Cl1 Hg2 P3 (C2/c), H in an interstitial position (H$_{\mathrm{i}}$) by DD-RSH-CAM → transition level above valence band (+1/-1) 1.52 eV, transition level below conduction band (+1/-1) 0.24 eV
Hf3 N2 O3 (Cm), Mn atom occupying a Hf lattice site (Mn$_{\mathrm{Hf}}$), site 2a at 0.05 0 0.68 by HSE06 hybrid DFT → transition level above valence band (+2/+1) 0.00 eV, transition level below conduction band (+2/+1) 4.43 eV, transition level above valence band (+1/0) 0.25 eV, transition level below conduction band (+1/0) 4.18 eV, transition level above valence band (0/-1) 0.84 eV, transition level below conduction band (0/-1) 3.59 eV
C1 O1 Zr6 (P$\bar{3}$1c), (10$\bar{1}$1) face, Zr termination above Zr by r2SCAN meta-GGA → work function 3.3 eV
calcium ruthenium oxide CaRu$_{2}$O$_{6}$ (P$\bar{3}$1m), (10$\bar{1}$1) face, O termination above O and Ru by r2SCAN meta-GGA → calculated gap at face 0.74 eV
zinc arsenide ZnAs$_{2}$ (P4$_{3}$2$_{1}$2), missing As atom (V$_{\mathrm{As}}$), site 8b at 0.0 0.98 0.87 by r2SCAN with HSE06 band edges → emission width at 300 K (hole capture at charge -1) 0.30 eV
As1 Bi1 Ca2 O6 (Cmc2$_{1}$), neutral missing As atom (V$_{\mathrm{As}}$), As-rich by r2SCAN meta-GGA → unrelaxed formation energy 12.74 eV, change of net moment 1 μB
strontium nickel oxide Sr$_{6}$Ni$_{5}$O$_{15}$ (R32), neutral missing O atom (V$_{\mathrm{O}}$), site 18f at 0.02 0.16 0.12, O-rich by r2SCAN+U → defect formation energy 0.8 eV
intermetallic CePdIn$_{4}$ (Cmcm), (001) face, half a plane of CePdIn termination above In by r2SCAN meta-GGA → surface energy 1.0 J/m2
B1 N1 (F$\bar{4}$3m), Mg–C complex (Mg$_{\mathrm{B}}$–C$_{\mathrm{N}}$) by HSE06 hybrid DFT → binding energy (positive if they attract) (Fermi level at the valence band's top) 1.44 eV, binding energy (positive if they attract) (Fermi level at mid-gap) -1.12 eV, binding energy (positive if they attract) (Fermi level at the conduction band's bottom) -2.32 eV, binding energy (positive if they attract) (between neutral defects) 1.79 eV
C$_{4}$H$_{4}$BrCsN$_{2}$O$_{3}$ (P2$_{1}$/c), (100) face, Br termination above CsO by r2SCAN+rVV10 → filled surface states above valence top 0.13 eV, tensile surface stress averaged over directions 0.1 N/m
wurtzite GaN, diffusion of interstitial W, charge state +3, unpaired electrons: 1 by HSE06 hybrid DFT (remark: this method missed its lab check) → migration barrier (within the (0 0 1) plane) 1.45 eV
cinnabar (HgS), Hg antisite on the S site (Hg$_{\mathrm{S}}$) by HSE06 hybrid DFT (remark: further charges may be stable) → transition level above valence band (+2/0) 1.17 eV, transition level below conduction band (+2/0) 1.14 eV, transition level above valence band (0/-2) 2.15 eV, transition level below conduction band (0/-2) 0.15 eV
LaNiB3O7 (Cmme), (110) surface, ending in half a plane of BO over O, from the bulk band edges by HSE06 hybrid DFT → electron affinity 3.0 eV
intermetallic TiNbFe$_{4}$ (F$\bar{4}$3m), (110) face, half a plane of Fe termination above TiNbFe$_{2}$ by r2SCAN meta-GGA → mean surface energy 2.68 J/m², mean tensile surface stress averaged over directions 1.7 N/m
α-NaAlH$_{4}$, (101) face, H termination above H, Al and H, from the bulk band edges by r2SCAN meta-GGA → electron affinity 2.6 eV
intermetallic CaCu (P2$_{1}$/m), (101) face, Cu termination above 4 Ca by r2SCAN meta-GGA → tensile surface stress averaged over directions 0.6 N/m